Computed values

formula  space group  method  calculated band gap [eV]
LiCoF4  No. 14  HSE06 hybrid DFT  4.41